Relaxed structures from a DFT study of P on C's site next to interstitial H in SiC (P63mc)

They can include metastable forms and reference structures, such as a clean host or a free molecule. Learned potentials proposed many of the starting structures, and made any amorphous part.

A periodic cell (C79HPSi80), relaxed in HSE06:
161
Lattice="-6.1558 10.6622 0 7.6948 -2.6655 -10.0772 -12.3116 -5.3311 0" pbc="T T T"
Si -0.006 -5.33 -10.051
Si -4.623 -2.673 -10.072
Si -1.532 -2.668 -10.071
Si 1.538 -2.667 -10.074
Si -9.232 0.009 -10.062
Si -6.16 -0.001 -10.072
Si -3.08 -0.004 -10.07
Si 0.002 0.002 -10.075
Si -4.621 2.669 -10.069
Si -1.538 2.665 -10.072
Si 1.548 2.67 -10.069
Si -3.08 5.334 -10.072
Si 0.003 5.333 -10.074
C -3.061 -5.269 -8.275
C -10.82 2.621 -8.276
C -6.172 -5.324 -8.241
C -7.698 -2.661 -8.19
C -4.623 -2.665 -8.18
C -1.53 -2.657 -8.185
C 1.534 -2.667 -8.187
C 4.607 -2.664 -8.187
C -9.238 0.034 -8.177
C -6.153 -0.007 -8.186
C -3.079 -0.002 -8.185
C 0.002 0.006 -8.19
C 3.075 0.003 -8.193
C -7.648 2.637 -8.224
C -4.608 2.665 -8.184
C -1.538 2.661 -8.187
C 1.542 2.671 -8.185
C -6.183 5.32 -8.169
C -3.083 5.33 -8.186
C -0.006 5.323 -8.189
Si -4.574 -6.245 -7.801
Si -6.163 -3.56 -7.571
Si -0.003 -3.569 -7.556
Si -3.071 -3.54 -7.576
Si -7.709 -0.874 -7.563
Si -4.622 -0.891 -7.557
Si -1.535 -0.883 -7.56
Si 1.536 -0.889 -7.562
Si 4.618 -0.883 -7.574
Si -6.147 1.771 -7.567
Si -3.077 1.776 -7.558
Si 0.004 1.782 -7.56
Si 3.077 1.78 -7.562
Si -4.633 4.446 -7.558
Si -1.544 4.437 -7.561
Si 1.55 4.457 -7.561
Si -3.084 7.108 -7.56
Si -0.012 7.097 -7.578
Si -9.234 1.885 -7.534
Si -7.787 4.387 -7.533
H -9.254 3.568 -6.909
C -7.744 -6.219 -5.665
C -9.238 -3.553 -5.664
C -6.178 -3.521 -5.664
C -3.047 -3.507 -5.667
C -10.773 -0.897 -5.662
C -7.69 -0.891 -5.665
C -4.62 -0.891 -5.663
C -1.536 -0.869 -5.666
C 1.522 -0.887 -5.667
C -12.338 1.728 -5.669
C -6.153 1.775 -5.666
C -3.082 1.77 -5.665
C -0.001 1.78 -5.666
P -10.771 4.442 -5.665
C -4.592 4.441 -5.661
C -1.545 4.424 -5.667
C -6.146 7.116 -5.658
C -3.076 7.108 -5.666
C -9.209 1.713 -5.633
C -7.618 4.455 -5.631
Si -4.616 -2.66 -5.036
Si -7.71 -2.644 -5.041
Si -1.513 -2.63 -5.041
Si -9.221 -0.039 -5.029
Si -6.156 0.001 -5.04
Si -3.083 -0.001 -5.043
Si -0.005 0.009 -5.043
Si 3.039 0.003 -5.04
Si -7.687 2.662 -5.025
Si -4.616 2.664 -5.043
Si -1.547 2.655 -5.046
Si 1.534 2.664 -5.042
Si -6.101 5.341 -5.026
Si -3.067 5.33 -5.042
Si -0.015 5.292 -5.042
Si -4.611 8 -5.043
Si -1.544 7.991 -5.037
Si -6.358 -5.219 -4.939
Si -10.772 2.42 -4.948
Si -9.017 5.452 -4.948
C -9.238 -5.329 -3.15
C -10.773 -2.666 -3.154
C -7.696 -2.665 -3.153
C -12.312 -0.006 -3.152
C -3.084 -0.003 -3.157
C -0.003 0.001 -3.157
C -13.85 2.664 -3.151
C -4.62 2.665 -3.155
C -1.545 2.664 -3.161
C -3.073 5.335 -3.154
C -7.691 8 -3.151
C -4.611 7.998 -3.157
C -4.617 -2.665 -3.148
C -9.233 -0.008 -3.14
C -6.158 -0.002 -3.149
C -10.776 2.635 -3.098
C -7.69 2.664 -3.139
C -12.341 5.347 -3.092
C -9.208 5.348 -3.099
C -6.14 5.339 -3.135
Si -10.778 -4.443 -2.524
Si -7.72 -4.426 -2.481
Si -12.319 -1.782 -2.53
Si -9.229 -1.778 -2.52
Si -6.16 -1.776 -2.513
Si -3.076 -1.775 -2.518
Si -13.849 0.885 -2.517
Si -10.773 0.857 -2.482
Si -7.694 0.885 -2.512
Si -4.62 0.889 -2.52
Si -1.547 0.888 -2.533
Si -12.323 3.548 -2.502
Si -9.224 3.548 -2.506
Si -15.392 3.554 -2.519
Si -6.15 3.558 -2.513
Si -3.084 3.557 -2.531
Si -10.773 6.231 -2.503
Si -7.667 6.234 -2.483
Si -4.605 6.227 -2.51
Si -6.15 8.882 -2.529
C -10.774 -4.444 -0.635
C -12.319 -1.775 -0.645
C -9.219 -1.77 -0.641
C -6.159 -1.779 -0.619
C -13.849 0.888 -0.623
C -10.774 0.877 -0.601
C -7.694 0.891 -0.621
C -4.62 0.889 -0.625
C -1.549 0.89 -0.649
C -15.389 3.551 -0.631
C -12.314 3.554 -0.615
C -9.236 3.553 -0.618
C -6.157 3.559 -0.621
C -3.092 3.563 -0.644
C -13.857 6.229 -0.609
C -10.772 6.22 -0.616
C -7.687 6.222 -0.605
C -4.612 6.228 -0.618
C -9.234 8.884 -0.623
C -6.155 8.869 -0.648
Si -0.013 -0.023 -0.053
Si -10.758 -2.647 -0.05
Si -3.08 0.002 -0.005
Si -4.62 2.668 -0.005
Si -1.558 2.673 -0.039
Si -15.386 5.325 -0.003
Si -3.08 5.334 -0.001

A periodic cell (C79HPSi80, charge +1, net moment 1 μB), relaxed in HSE06:
161
Lattice="-6.1558 10.6622 0 7.6948 -2.6655 -10.0772 -12.3116 -5.3311 0" pbc="T T T"
C -6.165 -5.328 -8.197
C -3.08 -5.313 -8.208
C -7.676 -2.699 -8.192
C -4.614 -2.665 -8.189
C -1.538 -2.667 -8.191
C 1.541 -2.658 -8.193
C 4.611 -2.665 -8.191
P -9.236 0.037 -8.202
C -6.102 0.001 -8.189
C -3.058 0.001 -8.192
C -0.002 -0.016 -8.194
C 3.078 0.004 -8.19
C 1.515 2.626 -8.192
C -10.824 2.701 -8.214
C -7.642 2.707 -8.212
C -4.614 2.667 -8.188
C -1.544 2.663 -8.191
C -3.098 5.335 -8.194
C -0.056 5.33 -8.194
C -6.146 5.353 -8.195
Si -4.633 -6.196 -7.572
Si -6.141 -3.578 -7.559
Si -3.075 -3.55 -7.563
Si 0.006 -3.542 -7.563
Si -4.574 -0.889 -7.557
Si -1.533 -0.896 -7.561
Si 1.542 -0.888 -7.563
Si 4.614 -0.888 -7.562
Si -0.022 1.744 -7.562
Si -3.078 1.775 -7.559
Si -4.625 4.446 -7.562
Si -1.583 4.441 -7.562
Si -7.677 4.477 -7.574
Si -3.085 7.111 -7.563
Si -0.015 7.11 -7.554
Si -7.496 -0.997 -7.477
Si -6.142 1.781 -7.549
Si 3.077 1.772 -7.55
Si -9.233 2.083 -7.46
Si 1.336 4.33 -7.479
H -9.23 3.659 -6.682
C -7.695 -6.22 -5.668
C -6.154 -3.558 -5.664
C -3.081 -3.553 -5.669
C -9.234 -3.548 -5.66
C -4.61 -0.889 -5.663
C -1.539 -0.89 -5.668
C 1.539 -0.886 -5.669
C -12.31 1.772 -5.661
C -6.156 1.775 -5.655
C -3.08 1.776 -5.665
C -0.005 1.773 -5.669
C -10.776 4.444 -5.656
C -7.696 4.446 -5.66
C -4.62 4.442 -5.668
C -1.546 4.441 -5.668
C -6.156 7.111 -5.669
C -3.079 7.108 -5.669
C -10.802 -0.907 -5.625
C -7.667 -0.905 -5.623
C -9.234 1.79 -5.599
Si -1.543 -2.666 -5.051
Si -6.167 -5.329 -5.034
Si -7.689 -2.683 -5.017
Si -4.615 -2.666 -5.039
Si -9.235 -0.014 -5.04
Si -6.135 0.003 -5.015
Si -3.073 0 -5.04
Si -0.002 -0.001 -5.05
Si 3.077 0.002 -5.049
Si 1.53 2.646 -5.019
Si -10.791 2.669 -5.002
Si -7.677 2.671 -5.002
Si -4.614 2.667 -5.039
Si -1.543 2.664 -5.043
Si -9.236 5.346 -5.025
Si -6.149 5.338 -5.046
Si -3.08 5.331 -5.049
Si -0.021 5.332 -5.019
Si -4.616 7.999 -5.05
Si -1.539 7.995 -5.049
C -9.232 -5.322 -3.165
C -4.62 -2.666 -3.152
C -9.235 -0.004 -3.153
C -3.079 0.001 -3.153
C -0.003 0.008 -3.167
C -13.842 2.663 -3.165
C -4.616 2.667 -3.151
C -1.54 2.667 -3.156
C -6.164 5.326 -3.162
C -3.073 5.328 -3.165
C -7.706 7.993 -3.167
C -4.618 7.998 -3.154
C -10.775 -2.671 -3.141
C -7.693 -2.669 -3.141
C -12.317 0.001 -3.141
C -6.15 0.003 -3.139
C -10.778 2.667 -3.13
C -7.689 2.667 -3.131
C -12.312 5.33 -3.148
C -9.236 5.332 -3.145
Si -15.369 3.566 -2.564
Si -4.617 6.198 -2.56
Si -6.18 8.896 -2.566
Si -10.774 -4.447 -2.524
Si -7.693 -4.442 -2.518
Si -12.316 -1.778 -2.519
Si -9.234 -1.78 -2.518
Si -6.154 -1.776 -2.516
Si -3.083 -1.776 -2.525
Si -13.854 0.891 -2.522
Si -10.774 0.886 -2.514
Si -7.694 0.886 -2.514
Si -4.612 0.892 -2.515
Si -1.543 0.891 -2.528
Si -12.314 3.556 -2.513
Si -9.233 3.556 -2.512
Si -6.151 3.553 -2.514
Si -3.077 3.553 -2.525
Si -10.775 6.222 -2.517
Si -7.697 6.221 -2.526
C -15.36 3.569 -0.676
C -4.618 6.191 -0.67
C -6.188 8.9 -0.679
C -10.773 -4.444 -0.63
C -12.315 -1.776 -0.628
C -9.233 -1.776 -0.628
C -6.155 -1.773 -0.627
C -13.851 0.89 -0.627
C -10.772 0.887 -0.623
C -7.696 0.886 -0.625
C -4.616 0.893 -0.623
C -1.544 0.892 -0.635
C -12.31 3.556 -0.621
C -9.232 3.555 -0.623
C -6.155 3.554 -0.623
C -3.078 3.556 -0.63
C -13.846 6.224 -0.628
C -10.775 6.221 -0.624
C -7.698 6.219 -0.63
C -9.239 8.886 -0.629
Si -4.618 8.002 -0.28
Si -10.774 -2.66 -0.014
Si -7.692 -2.659 -0.006
Si -12.31 -0.001 -0.003
Si -9.233 -0.001 -0.001
Si -6.155 0.003 -0.003
Si -3.08 0.001 -0.004
Si -0.008 0.008 -0.022
Si -13.841 2.662 -0.009
Si -10.768 2.665 -0.002
Si -7.695 2.662 -0.004
Si -4.615 2.668 -0.001
Si -1.541 2.667 -0.009
Si -15.384 5.34 -0.019
Si -12.312 5.333 0.001
Si -9.239 5.33 -0.003
Si -6.166 5.327 -0.011
Si -3.071 5.328 -0.011
Si -10.779 7.998 -0.005
Si -7.708 7.992 -0.014
